{"compound": "YAl2 (yttrium dialuminide)", "space_group": "Fd-3m", "system": "substitutional tin impurity at the aluminum site (Sn_Al), on 1 of 16 sublattice sites", "method": "GGA-PBEsol", "substitutional energy [eV]": -0.10}
{"compound": "CdSnS3", "space_group": "R-3", "system": "substitutional bismuth impurity at the cadmium site (Bi_Cd), on 1 of 6 sublattice sites", "method": "PBE+rVV10L", "remark": "doubtful: it includes the strain energy of another functional's geometry", "substitutional energy [eV]": 0.82}
{"compound": "ZnGeN2 (zinc germanium nitride)", "space_group": "R3m", "system": "substitutional oxygen impurity at the nitrogen site (O_N) (next to 3 Ge and 1 Zn), on 1 of 14 sublattice sites", "method": "GGA-PBE", "substitutional energy [eV]": -1.24}
{"compound": "TiNb3Al2C2", "space_group": "P3m1", "system": "substitutional germanium impurity at the aluminum site (Ge_Al) (next to 6 Al, 3 Nb and 3 Ti), on 1 of 8 sublattice sites", "method": "GGA-PBE", "remark": "doubtful: it includes the strain energy of another functional's geometry", "substitutional energy [eV]": -0.14}
{"compound": "KO₄Br", "space_group": "I4₁/a, no. 88", "system": "Rb atom occupying a K lattice site, 1/4 substitution", "method": "optB88-vdW", "remark": "doubtful: it includes the strain energy of another functional's geometry", "substitutional energy [eV]": 0.06}
{"compound": "Al2Cu", "space_group": "P-3m1", "system": "Fe substituting for Cu, 1 in 9", "method": "PET-OMat-S (machine-learned potential)", "substitutional energy [eV]": 0.06}
{"compound": "ScAl2Ga3As6", "space_group": "P31m", "system": "substitutional titanium impurity at the aluminum site (Ti_Al), on 1 of 6 sublattice sites", "method": "MACE-MPA-0 (machine-learned potential)", "substitutional energy [eV]": 0.37}
{"compound": "Mg4GaBi", "space_group": "R-3m", "system": "substitutional aluminum impurity at the magnesium site (Al_Mg) (10-fold site), on 1 of 16 sublattice sites", "method": "PET-OMat-S (machine-learned potential)", "substitutional energy [eV]": 0.47}
{"compound": "Pt3ZnO6", "space_group": "Cmmm", "system": "substitutional cobalt impurity at the platinum site (Co_Pt) (6-fold site), on 1 of 12 sublattice sites", "method": "GGA-PBE", "substitutional energy [eV]": -1.18}
{"compound": "fluorite-type PtAl2", "space_group": "Fm-3m", "system": "Ga substituting for Al, 1 in 16", "method": "PET-OMat-S (machine-learned potential)", "substitutional energy [eV]": 0.42}
{"compound": "Ge3Si3N8", "space_group": "P-6", "system": "substitutional antimony impurity at the germanium site (Sb_Ge), on 1 of 6 sublattice sites", "method": "MACE-MPA-0+D3(BJ) (machine-learned potential)", "substitutional energy [eV]": 2.91}
{"compound": "Ga2AsSb", "space_group": "P3m1", "system": "substitutional silicon impurity at the gallium site (Si_Ga) (next to 3 As and 1 Sb), on 1 of 18 sublattice sites", "method": "GGA-PBE", "remark": "doubtful", "substitutional energy [eV]": 1.24}
{"compound": "ScInN2", "space_group": "Pmn21", "system": "substitutional sulfur impurity at the nitrogen site (S_N) (next to 1 In and 3 Sc), on 1 of 16 sublattice sites", "method": "SevenNet-0 (machine-learned potential)", "substitutional energy [eV]": -0.39}
{"compound": "Ti2MoSi6", "space_group": "C222", "system": "substitutional tungsten impurity at the molybdenum site (W_Mo), on 1 of 4 sublattice sites", "method": "r²SCAN+SOC", "remark": "doubtful: it includes the strain energy of another functional's geometry", "substitutional energy [eV]": 0.47}
{"compound": "rock-salt HfN", "space_group": "Fm-3m", "system": "S substituting for N, 1 in 16", "method": "DFT-LDA", "remark": "doubtful: it includes the strain energy of another functional's geometry", "substitutional energy [eV]": 3.24}
{"compound": "TaMoSe4", "space_group": "P-6m2", "system": "substitutional arsenic impurity at the selenium site (As_Se) (next to 3 Mo), on 1 of 16 sublattice sites", "method": "PET-OMat-S (machine-learned potential)", "remark": "doubtful: it includes the strain energy of another functional's geometry", "substitutional energy [eV]": 1.27}
{"compound": "GaAlNAs", "space_group": "P3m1", "system": "substitutional cadmium impurity at the aluminum site (Cd_Al), -1% biaxial strain in the (0001) plane (indexed on the ordered cell), 1 in 9", "method": "revTPSS", "remark": "doubtful: it includes the strain energy of another functional's geometry", "substitutional energy [eV]": 2.07}
{"compound": "4H-silicon carbide", "system": "substitutional gallium impurity at the silicon site (Ga_Si) (site 2 of 2), on 1 of 16 sublattice sites", "method": "PET-MAD-S 1.6 (machine-learned potential)", "substitutional energy [eV]": 1.96}
{"compound": "α-lithium aluminate", "space_group": "R-3m", "system": "substitutional cadmium impurity at the lithium site (Cd_Li), on 1 of 16 sublattice sites", "method": "GGA-PBEsol", "remark": "doubtful: it includes the strain energy of another functional's geometry", "substitutional energy [eV]": 6.53}
{"compound": "La2Bi", "space_group": "I4/mmm", "system": "substitutional tantalum impurity at the lanthanum site (Ta_La) (5-fold site), on 1 of 20 sublattice sites", "method": "revPBE", "remark": "doubtful: it includes the strain energy of another functional's geometry", "substitutional energy [eV]": 4.28}
{"compound": "TaSiC2", "space_group": "P-4m2", "system": "P substituting for C, 1 in 16", "method": "GGA-PBEsol", "remark": "doubtful: it includes the strain energy of another functional's geometry", "substitutional energy [eV]": -0.26}
{"compound": "Mg2Zn2SSe3", "space_group": "P3m1", "system": "P substituting for S, 1 in 4", "method": "PBEsol+D3(BJ)", "remark": "doubtful: it includes the strain energy of another functional's geometry", "substitutional energy [eV]": 3.46}
{"compound": "InGa3Se3S", "space_group": "P3m1", "system": "substitutional iodine impurity at the selenium site (I_Se) (site 1 of 3), on 1 of 12 sublattice sites", "method": "PET-OMat-S+D3(BJ) (machine-learned potential)", "substitutional energy [eV]": 0.59}
{"compound": "RbAu4In2", "space_group": "I4/mcm", "system": "substitutional strontium impurity at the rubidium site (Sr_Rb), on 1 of 4 sublattice sites", "method": "GGA-PBE", "remark": "doubtful: it includes the strain energy of another functional's geometry", "substitutional energy [eV]": -1.15}
{"compound": "SnSi3CGe3", "space_group": "Pmm2", "system": "substitutional gallium impurity at the tin site (Ga_Sn), on 1 of 4 sublattice sites", "method": "PET-MAD-S 1.6 (machine-learned potential)", "substitutional energy [eV]": -0.78}
{"compound": "cooperite (platinum(II) sulfide)", "system": "substitutional arsenic impurity at the sulfur site (As_S), -0.75% (001) epitaxial strain, dopant fraction 1/16", "method": "SevenNet-0 (machine-learned potential)", "substitutional energy [eV]": 0.37}
{"compound": "TiTaSi4", "space_group": "F222", "system": "substitutional gallium impurity at the silicon site (Ga_Si) (10-fold site), on 1 of 24 sublattice sites", "method": "GGA-PBEsol", "substitutional energy [eV]": 0.42}
{"compound": "Pb4SSeTe2", "space_group": "R3m", "system": "As substituting for S, 1 in 4", "method": "DFT-LDA", "remark": "doubtful", "substitutional energy [eV]": 1.52}
{"compound": "Hf2TiCN2", "space_group": "P3m1", "system": "substitutional fluorine impurity at the carbon site (F_C), on 1 of 4 sublattice sites", "method": "r2SCAN meta-GGA", "remark": "doubtful", "substitutional energy [eV]": -1.27}
{"compound": "PtNiAl3", "space_group": "Cm", "system": "substitutional zinc impurity at the aluminum site (Zn_Al) (next to 6 Al, 2 Ni and 3 Pt), -0.5% (11-20) epitaxial strain, dopant fraction 1/18", "method": "PET-OMat-S (machine-learned potential)", "substitutional energy [eV]": 0.83}
{"compound": "CoSi2 (cobalt disilicide)", "space_group": "R-3m", "system": "substitutional iron impurity at the cobalt site (Fe_Co), -2.25% (111) epitaxial strain, dopant fraction 1/8", "method": "SevenNet-l3i5 (machine-learned potential)", "substitutional energy [eV]": 0.04}
{"compound": "Al6P5N", "space_group": "P31m", "system": "S substituting for P (site 1 of 2), 1 in 15", "method": "MACE-MPA-0 (machine-learned potential)", "substitutional energy [eV]": -0.88}